Computed values

| compound | symmetry | system | method | remark | result |
|---|---|---|---|---|---|
| silicon-I | - | substitutional Ti dopant, lowest formation energy configuration for each q | HSE06 | - | E_f(strained) − E_f(unstrained) for q = -1 at E_F = E_VBM, hydrostatic ΔV/V_0 = -1.5% 94 meV; E_f(strained) − E_f(unstrained) for q = -1 at E_F = E_VBM, hydrostatic ΔV/V_0 = +1.5% -94 meV; change in defect formation energy at -2% biaxial strain in the (001) plane, most favorable orientation, charge state -1, Fermi level at the VBM -49 meV; change in defect formation energy at +2% biaxial strain in the (001) plane, most favorable orientation, charge state -1, Fermi level at the VBM -404 meV; change in defect formation energy at -1% strain under uniaxial stress along [110] for charge state -1, most favorable orientation, Fermi level at the VBM -60 meV; change in defect formation energy at +1% strain under uniaxial stress along [110] for charge state -1, most favorable orientation, Fermi level at the VBM -90 meV |
| sapphire (alumina) | - | Hf atom occupying an Al lattice site, lowest formation energy configuration for each q | HSE06 | not checked against measurements | E_f(strained) − E_f(unstrained) for q = -1 at E_F = E_VBM, hydrostatic ΔV/V_0 = -1.5% 411 meV; E_f(strained) − E_f(unstrained) for q = -1 at E_F = E_VBM, hydrostatic ΔV/V_0 = +1.5% -408 meV; strain-induced shift in formation energy under -2% in-plane biaxial strain on (001), q = -1, E_F = E_VBM 1018 meV; strain-induced shift in formation energy under +2% in-plane biaxial strain on (001), q = -1, E_F = E_VBM -1200 meV; formation energy relative to the unstrained crystal at -1% strain under [100] uniaxial stress, charge -1, Fermi energy at the valence band edge 173 meV; formation energy relative to the unstrained crystal at +1% strain under [100] uniaxial stress, charge -1, Fermi energy at the valence band edge -216 meV |
| zinc-blende indium phosphide | - | O atom occupying a P lattice site, lowest formation energy configuration for each q | HSE06 | - | hydrostatic strain-induced shift in formation energy for charge state q = 0 at ΔV/V = -1.5% -128 meV; hydrostatic strain-induced shift in formation energy for charge state q = 0 at ΔV/V = +1.5% 120 meV; strain-induced shift in formation energy under -2% in-plane biaxial strain on (001), charge state q = 0 -175 meV; strain-induced shift in formation energy under +2% in-plane biaxial strain on (001), charge state q = 0 136 meV; formation energy change ΔE_form of the defect in charge state 0 (uniaxial stress ∥ [110], -1% strain) -40 meV; formation energy change ΔE_form of the defect in charge state 0 (uniaxial stress ∥ [110], +1% strain) 36 meV |
| rutile tin dioxide | #136 | vacancy–F complex (Vac_O–F_O), lowest formation energy configuration for each q | HSE06 | the pair may not be bound; not checked against measurements | E_f(strained) − E_f(unstrained) for q = +3 at E_F = E_VBM, hydrostatic ΔV/V_0 = -1.5% 42 meV; E_f(strained) − E_f(unstrained) for q = +3 at E_F = E_VBM, hydrostatic ΔV/V_0 = +1.5% -60 meV; strain-induced shift in formation energy under -2% in-plane biaxial strain on (001), q = +3, E_F = E_VBM -118 meV; strain-induced shift in formation energy under +2% in-plane biaxial strain on (001), q = +3, E_F = E_VBM -36 meV; change in defect formation energy at -1% strain under uniaxial stress along [100] for charge state +3, most favorable orientation, Fermi level at the VBM -16 meV; change in defect formation energy at +1% strain under uniaxial stress along [100] for charge state +3, most favorable orientation, Fermi level at the VBM -7 meV |
| face-centered cubic aluminum | - | substitutional Sb dopant | PBEsol | this method missed its lab check | ΔE_f at a hydrostatic volume change ΔV/V_0 = -1.5% 97 meV; ΔE_f at a hydrostatic volume change ΔV/V_0 = +1.5% -94 meV; change in defect formation energy at -2% biaxial strain in the (111) plane 147 meV; change in defect formation energy at +2% biaxial strain in the (111) plane -135 meV; ΔE_f at -1% strain under uniaxial stress along [100] 19 meV; ΔE_f at +1% strain under uniaxial stress along [100] -18 meV |
| β-gallium oxide | - | C–C complex (C_O–C_O), lowest formation energy configuration for each q | HSE06 | the supercell may bias an open shell's anisotropy; not checked against measurements | E_f(strained) − E_f(unstrained) for q = +1 at E_F = E_VBM, hydrostatic ΔV/V_0 = -1.5% 117 meV; E_f(strained) − E_f(unstrained) for q = +1 at E_F = E_VBM, hydrostatic ΔV/V_0 = +1.5% -121 meV; strain-induced shift in formation energy under -2% in-plane biaxial strain on (001), q = +1, E_F = E_VBM 112 meV; formation energy relative to the unstrained crystal at -1% strain under [100] uniaxial stress, charge +1, Fermi energy at the valence band edge -40 meV; formation energy relative to the unstrained crystal at +1% strain under [100] uniaxial stress, charge +1, Fermi energy at the valence band edge 46 meV |
| zinc-blende Si₀.₅Ge₀.₅ | - | Cr atom occupying a Si lattice site, ordered alloy, lowest-energy configuration for each charge state | HSE06 | not checked against measurements | hydrostatic strain-induced shift in formation energy for charge state q = 0 at ΔV/V = -1.5% 44 meV; hydrostatic strain-induced shift in formation energy for charge state q = 0 at ΔV/V = +1.5% -45 meV; formation energy relative to the unstrained crystal at -2% biaxial strain in the (001) plane, most stable orientation, defect charge 0 48 meV; formation energy relative to the unstrained crystal at +2% biaxial strain in the (001) plane, most stable orientation, defect charge 0 -101 meV; formation energy at -1% strain under [110] uniaxial stress relative to the unstrained crystal, charge state 0, energetically most favourable orientation 15 meV; formation energy at +1% strain under [110] uniaxial stress relative to the unstrained crystal, charge state 0, energetically most favourable orientation -22 meV |
| wurtzite AlN | P63mc | C on N's site next to Ge on Al's site, in its lowest form at each charge | HSE06 | not checked against measurements | E_f(strained) − E_f(unstrained) for q = +1 at E_F = E_VBM, hydrostatic ΔV/V_0 = -1.5% 86 meV; E_f(strained) − E_f(unstrained) for q = +1 at E_F = E_VBM, hydrostatic ΔV/V_0 = +1.5% -83 meV; strain-induced shift in formation energy under -2% in-plane biaxial strain on (001), q = +1, E_F = E_VBM 88 meV; strain-induced shift in formation energy under +2% in-plane biaxial strain on (001), q = +1, E_F = E_VBM -57 meV; change in defect formation energy at -1% strain under uniaxial stress along [100] for charge state +1, most favorable orientation, Fermi level at the VBM 7 meV; change in defect formation energy at +1% strain under uniaxial stress along [100] for charge state +1, most favorable orientation, Fermi level at the VBM -12 meV |
| rock-salt magnesium oxide | - | vacancy–B complex (Vac_Mg–B_Mg), lowest formation energy configuration for each q | HSE06 | not checked against measurements | E_f(strained) − E_f(unstrained) for q = -1 at E_F = E_VBM, hydrostatic ΔV/V_0 = -1.5% 23 meV; E_f(strained) − E_f(unstrained) for q = -1 at E_F = E_VBM, hydrostatic ΔV/V_0 = +1.5% -35 meV; change in defect formation energy at -2% biaxial strain in the (001) plane, most favorable orientation, charge state -1, Fermi level at the VBM -170 meV; change in defect formation energy at +2% biaxial strain in the (001) plane, most favorable orientation, charge state -1, Fermi level at the VBM -189 meV; change in defect formation energy at -1% strain under uniaxial stress along [110] for charge state -1, most favorable orientation, Fermi level at the VBM -85 meV; change in defect formation energy at +1% strain under uniaxial stress along [110] for charge state -1, most favorable orientation, Fermi level at the VBM -102 meV |
| cubic gallium phosphide | - | Ge atom occupying a P lattice site, lowest formation energy configuration for each q | HSE06 | not checked against measurements | E_f(strained) − E_f(unstrained) for q = -1 at E_F = E_VBM, hydrostatic ΔV/V_0 = -1.5% 50 meV; E_f(strained) − E_f(unstrained) for q = -1 at E_F = E_VBM, hydrostatic ΔV/V_0 = +1.5% -51 meV; change in defect formation energy at -2% biaxial strain in the (001) plane, most favorable orientation, charge state -1, Fermi level at the VBM -6 meV; change in defect formation energy at +2% biaxial strain in the (001) plane, most favorable orientation, charge state -1, Fermi level at the VBM -215 meV; change in defect formation energy at -1% strain under uniaxial stress along [110] for charge state -1, most favorable orientation, Fermi level at the VBM -42 meV; change in defect formation energy at +1% strain under uniaxial stress along [110] for charge state -1, most favorable orientation, Fermi level at the VBM -53 meV |
| monoclinic hafnium oxide | - | Ti in an interstitial position, lowest formation energy configuration for each q | HSE06 | the supercell may bias an open shell's anisotropy; not checked against measurements | E_f(strained) − E_f(unstrained) for q = +3 at E_F = E_VBM, hydrostatic ΔV/V_0 = -1.5% 144 meV; E_f(strained) − E_f(unstrained) for q = +3 at E_F = E_VBM, hydrostatic ΔV/V_0 = +1.5% -198 meV; strain-induced shift in formation energy under -2% in-plane biaxial strain on (001), q = +3, E_F = E_VBM 133 meV; strain-induced shift in formation energy under +2% in-plane biaxial strain on (001), q = +3, E_F = E_VBM -311 meV; formation energy relative to the unstrained crystal at -1% strain under [100] uniaxial stress, charge +3, Fermi energy at the valence band edge -58 meV; formation energy relative to the unstrained crystal at +1% strain under [100] uniaxial stress, charge +3, Fermi energy at the valence band edge 36 meV |
| diamond (carbon) | - | vacancy–Ge complex (Vac_C–Ge_C), lowest formation energy configuration for each q | HSE06 | - | E_f(strained) − E_f(unstrained) for q = -2 at E_F = E_VBM, hydrostatic ΔV/V_0 = -1.5% 253 meV; E_f(strained) − E_f(unstrained) for q = -2 at E_F = E_VBM, hydrostatic ΔV/V_0 = +1.5% -253 meV; change in defect formation energy at -2% biaxial strain in the (001) plane, most favorable orientation, charge state -2, Fermi level at the VBM 282 meV; change in defect formation energy at +2% biaxial strain in the (001) plane, most favorable orientation, charge state -2, Fermi level at the VBM -1119 meV; change in defect formation energy at -1% strain under uniaxial stress along [110] for charge state -2, most favorable orientation, Fermi level at the VBM -131 meV; change in defect formation energy at +1% strain under uniaxial stress along [110] for charge state -2, most favorable orientation, Fermi level at the VBM -440 meV |
| 4H-silicon carbide | - | Ga atom occupying a Si lattice site, lowest formation energy configuration for each q | HSE06 | not checked against measurements | hydrostatic strain-induced shift in formation energy for charge state q = 0 at ΔV/V = -1.5% 96 meV; hydrostatic strain-induced shift in formation energy for charge state q = 0 at ΔV/V = +1.5% -95 meV; strain-induced shift in formation energy under -2% in-plane biaxial strain on (001), charge state q = 0 152 meV; strain-induced shift in formation energy under +2% in-plane biaxial strain on (001), charge state q = 0 -191 meV; formation energy at -1% strain under [100] uniaxial stress relative to the unstrained crystal, charge state 0, energetically most favourable orientation -16 meV; formation energy at +1% strain under [100] uniaxial stress relative to the unstrained crystal, charge state 0, energetically most favourable orientation -77 meV |
| hexagonal gallium nitride | - | F–F complex (F_N–F_N), lowest formation energy configuration for each q | HSE06 | not checked against measurements | E_f(strained) − E_f(unstrained) for q = +2 at E_F = E_VBM, hydrostatic ΔV/V_0 = -1.5% 212 meV; E_f(strained) − E_f(unstrained) for q = +2 at E_F = E_VBM, hydrostatic ΔV/V_0 = +1.5% -218 meV; strain-induced shift in formation energy under -2% in-plane biaxial strain on (001), q = +2, E_F = E_VBM 540 meV; strain-induced shift in formation energy under +2% in-plane biaxial strain on (001), q = +2, E_F = E_VBM -379 meV; change in defect formation energy at -1% strain under uniaxial stress along [100] for charge state +2, most favorable orientation, Fermi level at the VBM 128 meV; change in defect formation energy at +1% strain under uniaxial stress along [100] for charge state +2, most favorable orientation, Fermi level at the VBM -120 meV |
| B2 nickel monoaluminide | #221 | Nb atom occupying an Al lattice site | PBEsol | not checked against measurements | ΔE_f at a hydrostatic volume change ΔV/V_0 = -1.5% 109 meV; ΔE_f at a hydrostatic volume change ΔV/V_0 = +1.5% -103 meV; change in defect formation energy at -2% biaxial strain in the (001) plane 109 meV; change in defect formation energy at +2% biaxial strain in the (001) plane -82 meV; ΔE_f at -1% strain under uniaxial stress along [100] 16 meV; ΔE_f at +1% strain under uniaxial stress along [100] -14 meV |
| hafnium silicate | #141 | H–vacancy complex (Hᵢ–Vac_O), lowest formation energy configuration for each q | HSE06 | the supercell may bias an open shell's anisotropy; a doubtful electronic state; not checked against measurements | E_f(strained) − E_f(unstrained) for q = -2 at E_F = E_VBM, hydrostatic ΔV/V_0 = -1.5% 35 meV; E_f(strained) − E_f(unstrained) for q = -2 at E_F = E_VBM, hydrostatic ΔV/V_0 = +1.5% -65 meV; strain-induced shift in formation energy under -2% in-plane biaxial strain on (001), q = -2, E_F = E_VBM -142 meV; strain-induced shift in formation energy under +2% in-plane biaxial strain on (001), q = -2, E_F = E_VBM -40 meV; change in defect formation energy at -1% strain under uniaxial stress along [100] for charge state -2, most favorable orientation, Fermi level at the VBM -68 meV; change in defect formation energy at +1% strain under uniaxial stress along [100] for charge state -2, most favorable orientation, Fermi level at the VBM -33 meV |
| β-silicon nitride | - | Ge atom occupying a N lattice site, lowest formation energy configuration for each q | HSE06 | not checked against measurements | E_f(strained) − E_f(unstrained) for q = +1 at E_F = E_VBM, hydrostatic ΔV/V_0 = -1.5% 397 meV; E_f(strained) − E_f(unstrained) for q = +1 at E_F = E_VBM, hydrostatic ΔV/V_0 = +1.5% -393 meV; strain-induced shift in formation energy under -2% in-plane biaxial strain on (001), q = +1, E_F = E_VBM 1369 meV; strain-induced shift in formation energy under +2% in-plane biaxial strain on (001), q = +1, E_F = E_VBM -1429 meV; change in defect formation energy at -1% strain under uniaxial stress along [100] for charge state +1, most favorable orientation, Fermi level at the VBM 200 meV; change in defect formation energy at +1% strain under uniaxial stress along [100] for charge state +1, most favorable orientation, Fermi level at the VBM -205 meV |
| monoclinic zirconia | - | O–H complex (Oᵢ–Hᵢ), lowest formation energy configuration for each q | HSE06 | the pair may not be bound; not checked against measurements | E_f(strained) − E_f(unstrained) for q = -3 at E_F = E_VBM, hydrostatic ΔV/V_0 = -1.5% 167 meV; E_f(strained) − E_f(unstrained) for q = -3 at E_F = E_VBM, hydrostatic ΔV/V_0 = +1.5% -101 meV; strain-induced shift in formation energy under -2% in-plane biaxial strain on (001), q = -3, E_F = E_VBM 393 meV; strain-induced shift in formation energy under +2% in-plane biaxial strain on (001), q = -3, E_F = E_VBM -218 meV; formation energy relative to the unstrained crystal at -1% strain under [100] uniaxial stress, charge -3, Fermi energy at the valence band edge 108 meV; formation energy relative to the unstrained crystal at +1% strain under [100] uniaxial stress, charge -3, Fermi energy at the valence band edge -94 meV |
| α-quartz silica | #154 | P–F complex (P_Si–F_O), lowest formation energy configuration for each q | HSE06 | not checked against measurements | hydrostatic strain-induced shift in formation energy for charge state q = 0 at ΔV/V = -1.5% 54 meV; hydrostatic strain-induced shift in formation energy for charge state q = 0 at ΔV/V = +1.5% -46 meV; strain-induced shift in formation energy under -2% in-plane biaxial strain on (001), charge state q = 0 164 meV; strain-induced shift in formation energy under +2% in-plane biaxial strain on (001), charge state q = 0 -119 meV; formation energy at -1% strain under [100] uniaxial stress relative to the unstrained crystal, charge state 0, energetically most favourable orientation 21 meV; formation energy at +1% strain under [100] uniaxial stress relative to the unstrained crystal, charge state 0, energetically most favourable orientation -51 meV |
| bixbyite In2O3 | Ia-3 | Br on O's site, in its lowest form at each charge | HSE06 | not checked against measurements | E_f(strained) − E_f(unstrained) for q = +3 at E_F = E_VBM, hydrostatic ΔV/V_0 = -1.5% 330 meV; E_f(strained) − E_f(unstrained) for q = +3 at E_F = E_VBM, hydrostatic ΔV/V_0 = +1.5% -325 meV; change in defect formation energy at -2% biaxial strain in the (001) plane, most favorable orientation, charge state +3, Fermi level at the VBM 376 meV; change in defect formation energy at +2% biaxial strain in the (001) plane, most favorable orientation, charge state +3, Fermi level at the VBM -475 meV; change in defect formation energy at -1% strain under uniaxial stress along [110] for charge state +3, most favorable orientation, Fermi level at the VBM 38 meV; change in defect formation energy at +1% strain under uniaxial stress along [110] for charge state +3, most favorable orientation, Fermi level at the VBM -91 meV |
| cubic Sc2O3 | Ia-3 | vacancy of O, in its lowest form at each charge | HSE06 | the supercell may bias an open shell's anisotropy; not checked against measurements | E_f(strained) − E_f(unstrained) for q = +1 at E_F = E_VBM, hydrostatic ΔV/V_0 = -1.5% 8 meV; E_f(strained) − E_f(unstrained) for q = +1 at E_F = E_VBM, hydrostatic ΔV/V_0 = +1.5% -14 meV; change in defect formation energy at -2% biaxial strain in the (001) plane, most favorable orientation, charge state +1, Fermi level at the VBM 58 meV; change in defect formation energy at +2% biaxial strain in the (001) plane, most favorable orientation, charge state +1, Fermi level at the VBM 48 meV; change in defect formation energy at -1% strain under uniaxial stress along [110] for charge state +1, most favorable orientation, Fermi level at the VBM -1 meV; change in defect formation energy at +1% strain under uniaxial stress along [110] for charge state +1, most favorable orientation, Fermi level at the VBM -5 meV |
| BN | F-43m | N on B's site, in its lowest form at each charge | HSE06 | not checked against measurements | E_f(strained) − E_f(unstrained) for q = +2 at E_F = E_VBM, hydrostatic ΔV/V_0 = -1.5% -3 meV; E_f(strained) − E_f(unstrained) for q = +2 at E_F = E_VBM, hydrostatic ΔV/V_0 = +1.5% 1 meV; change in defect formation energy at -2% biaxial strain in the (001) plane, most favorable orientation, charge state +2, Fermi level at the VBM 203 meV; change in defect formation energy at +2% biaxial strain in the (001) plane, most favorable orientation, charge state +2, Fermi level at the VBM 360 meV; change in defect formation energy at -1% strain under uniaxial stress along [110] for charge state +2, most favorable orientation, Fermi level at the VBM 104 meV; change in defect formation energy at +1% strain under uniaxial stress along [110] for charge state +2, most favorable orientation, Fermi level at the VBM 93 meV |
| ordered Hf₀.₅Zr₀.₅O₂ | #7 | vacancy–vacancy complex (Vac_Zr–Vac_O), ordered alloy, lowest-energy configuration for each charge state | HSE06 | not checked against measurements | E_f(strained) − E_f(unstrained) for q = -2 at E_F = E_VBM, hydrostatic ΔV/V_0 = -1.5% 112 meV; E_f(strained) − E_f(unstrained) for q = -2 at E_F = E_VBM, hydrostatic ΔV/V_0 = +1.5% -122 meV; strain-induced shift in formation energy under -2% in-plane biaxial strain on (001), q = -2, E_F = E_VBM -119 meV; strain-induced shift in formation energy under +2% in-plane biaxial strain on (001), q = -2, E_F = E_VBM -78 meV; formation energy relative to the unstrained crystal at -1% strain under [100] uniaxial stress, charge -2, Fermi energy at the valence band edge -35 meV; formation energy relative to the unstrained crystal at +1% strain under [100] uniaxial stress, charge -2, Fermi energy at the valence band edge 19 meV |
| C54 titanium disilicide | - | C atom occupying a Si lattice site | PBEsol | not checked against measurements | ΔE_f at a hydrostatic volume change ΔV/V_0 = -1.5% -105 meV; ΔE_f at a hydrostatic volume change ΔV/V_0 = +1.5% 98 meV; change in defect formation energy at -2% biaxial strain in the (001) plane -202 meV; change in defect formation energy at +2% biaxial strain in the (001) plane 131 meV; ΔE_f at -1% strain under uniaxial stress along [100] -28 meV; ΔE_f at +1% strain under uniaxial stress along [100] 20 meV |
| InGaZnO4 | P2/m | vacancy of In next to interstitial H, with its cations ordered, in its lowest form at each charge | HSE06 | not checked against measurements | E_f(strained) − E_f(unstrained) for q = -2 at E_F = E_VBM, hydrostatic ΔV/V_0 = -1.5% 1 meV; E_f(strained) − E_f(unstrained) for q = -2 at E_F = E_VBM, hydrostatic ΔV/V_0 = +1.5% -14 meV; strain-induced shift in formation energy under -2% in-plane biaxial strain on (001), q = -2, E_F = E_VBM -32 meV; strain-induced shift in formation energy under +2% in-plane biaxial strain on (001), q = -2, E_F = E_VBM -126 meV; formation energy relative to the unstrained crystal at -1% strain under [100] uniaxial stress, charge -2, Fermi energy at the valence band edge -21 meV; formation energy relative to the unstrained crystal at +1% strain under [100] uniaxial stress, charge -2, Fermi energy at the valence band edge 9 meV |